At the DFT-PBEsol level, AuNa2 [I4/mcm] shows a density of states within about 0.4 eV of the Fermi energy of 0.300 states/eV per atom.